According to PW91, the (110) surface of NbRu2Al (P4/mmm) (4.4 Å film) (remark: doubtful) has a density of states within about 0.2 eV of the Fermi level of 0.971 states/eV per atom.

At the r²SCAN level, the Ge₂NiZr (100) surface (Pmn2₁, #31) (thickness t = 7.8 Å) shows a density of states within about 0.2 eV of the Fermi level of 0.418 states/eV per atom.

At the r²SCAN level, the Co₃Mn (110) surface (Pmmm, #47) (thickness t = 8.1 Å) shows a density of states within about 0.2 eV of the Fermi level of 0.787 states/eV per atom, a spin polarisation near the Fermi level of -61.21 % and a largest spin moment on one atom of 3.882 μB.

At the LDA level, the (100) surface of WGeSi (I4mm) (6.6 Å film) shows a density of states within about 0.2 eV of the Fermi level of 0.761 states/eV per atom.

According to GGA-PBEsol, CoRu₂Sn (Fm3̄m, #225) has a density of states within about 0.2 eV of the Fermi level of 1.589 states/eV per atom, a mean Fermi velocity of 2.055 10⁵ m/s, a spin polarisation near the Fermi level of -25.31 % and a largest spin moment on one atom of 1.879 μB.

According to LDA, a 2D sheet of Hf₂Se₃Te₃Zr (Cm, #8) (layer count 1) has a density of states within about 0.2 eV of the Fermi level of 0.204 states/eV per atom.

At the LDA level, GeMoSi (I4mm, #107) shows a density of states within about 0.2 eV of the Fermi level of 0.147 states/eV per atom.

According to LDA, the α-SiZr (010) surface (thickness t = 7.5 Å) has a density of states within about 0.2 eV of the Fermi level of 0.478 states/eV per atom.

At the GGA-PBE level, the hcp Ni (101̄0) surface (thickness t = 4.3 Å) shows a density of states within about 0.2 eV of the Fermi level of 2.085 states/eV per atom, a spin polarisation near the Fermi level of -82.50 % and a largest spin moment on one atom of 0.747 μB.

At the GGA-PBEsol level, the (10-10) surface of Ti2HfCN2 (P-3m1) (10.7 Å film) shows a density of states within about 0.2 eV of the Fermi level of 0.374 states/eV per atom.

At the GGA-PBE level, the Cl₂Ni₃P₂ (010) surface (C2/m, #12) (thickness t = 7.9 Å) shows a density of states within about 0.2 eV of the Fermi level of 0.394 states/eV per atom.

According to revPBE, the CsCl-type CuSc (110) surface (thickness t = 18.5 Å) has a density of states within about 0.2 eV of the Fermi level of 0.824 states/eV per atom.

According to LDA, a 2D sheet of Fe₂SSe (P4mm, #99) (2 ML) (remark: doubtful) has a density of states within about 0.2 eV of the Fermi level of 0.632 states/eV per atom.

According to LDA, a (100) thin film of SiTi (around 7 angstroms thick, outermost titanium swapped out for hafnium) has a density of states within about 0.2 eV of the Fermi level of 0.573 states/eV per atom.

According to LDA, B₂HfTa (P4/mmm, #123) has a density of states within about 0.2 eV of the Fermi level of 0.317 states/eV per atom and a mean Fermi velocity of 7.724 10⁵ m/s.

According to GGA-PBEsol, the (110) surface of MnCuCdAl (P4mm) (8.0 Å film) has a density of states within about 0.2 eV of the Fermi level of 0.569 states/eV per atom, a spin polarisation near the Fermi level of -23.55 % and a largest spin moment on one atom of 3.276 μB.

At the r²SCAN level, the B20 MnSi (001) surface (P2₁3, #198) (thickness t = 4.5 Å) shows a density of states within about 0.2 eV of the Fermi level of 0.436 states/eV per atom, a spin polarisation near the Fermi level of -17.38 % and a largest spin moment on one atom of 3.029 μB.

According to GGA-PBE, the Pd₃Zn (0001) surface (P6₃/mmc, #194) (thickness t = 4.5 Å) has a density of states within about 0.2 eV of the Fermi level of 1.015 states/eV per atom.

At the GGA-PBEsol level, the CdTi (100) surface (P4/nmm, #129) (thickness t = 5.7 Å) shows a density of states within about 0.2 eV of the Fermi level of 1.225 states/eV per atom.

At the r2SCAN+rVV10 level, a 2D sheet of BrOTi (Pmmn, #59) (layer count 1) shows a density of states within about 0.2 eV of the Fermi level of 0.521 states/eV per atom.

At the vdW-DF-cx level, the (010) surface of PdAuSn8 (C222) (5.8 Å film) (remark: doubtful) shows a density of states within about 0.2 eV of the Fermi level of 0.186 states/eV per atom.

At the GGA-PBE level, the (110) surface of Ti2MnCo (P4/mmm) (4.2 Å film) (remark: doubtful) shows a density of states within about 0.2 eV of the Fermi level of 1.420 states/eV per atom.

At the GGA-PBE level, the Co₂FePt (110) surface (Pmmm, #47) (thickness t = 8.4 Å) shows a density of states within about 0.2 eV of the Fermi level of 0.949 states/eV per atom, a spin polarisation near the Fermi level of -62.70 % and a largest spin moment on one atom of 2.882 μB.

At the GGA-PBE level, the Ni₂ScSi₂ (100) surface (I4/mmm, #139) (thickness t = 3.8 Å) shows a density of states within about 0.2 eV of the Fermi level of 0.711 states/eV per atom.